First-principles data

crystal; system; theory; remark; result
hydroxylated α-cristobalite SiO2(101) (single silanols, 4.9 OH/nm²); "band of the Si-O stretch of OH bonded to Si (mixed with the bend of OH bonded to Si; motion of the slab's own bonds; 6 modes per cell) at the reacting site before the step O-H* + Mo(NtBu)2(NMe2)2 → O-Mo(NtBu)2(NMe2)* + HNMe2, cell area 1.6 nm²"; PBEsol; "not checked against measurements; rough, from few k-points"; sum of the two in-plane components of the infrared intensity per cell 790 km/mol
InGaZnO4 (amorphous, surface OH: 6.9 nm⁻²); "band of the antisymmetric C-H stretch of CH3 bonded to C (mixed with the antisymmetric C-H stretch of CH2 bonded to C and Zn; 3 modes per cell) at the reacting site before the step O-H* + O-ZnEt* → (O)2Zn* + C2H6 (earlier: ZnEt2 binds at O-H and loses Et as C2H6), cell area 1.2 nm²"; PBEsol; "not checked against measurements; one small patch, and a learned potential made the glass"; IR band intensity per simulation cell (electric field along the surface normal) 20 km/mol
otherwise hydrogen-covered silicon (110) face; "band of the bend of GeH bonded to Ge and two Si (mixed with the wag of AsH2 bonded to Ge; 2 modes per cell) at the reacting site after the step AsH3(g) → AsH2* + H* (at two bonded surface atoms (bare Ge and bare Ge)), cell area 1.3 nm²"; PBEsol; "not checked against measurements; the product may have lower forms"; IR band intensity per simulation cell (electric field along the surface normal) 5.2 km/mol
hydroxylated monoclinic HfO2(-111), with 2.3 terminal OH and 2.3 bridging OH per nm²; "band of the bend of OH bonded to two Hf (the 3rd highest in wavenumber of 6 such; one mode per cell) at the reacting site after the step O-H* + TaCl5 → O-TaCl4* + HCl, 1.3 nm² cell"; PBEsol; "not checked against measurements; the product may have lower forms"; IR band intensity per simulation cell (electric field along the surface normal) 10 km/mol